Computed values

erbium tin sulfide Er$_{2}$SnS$_{5}$ (space group Imm2, orthorhombic) / r2SCAN / formation energy from the elements -1.66 eV per atom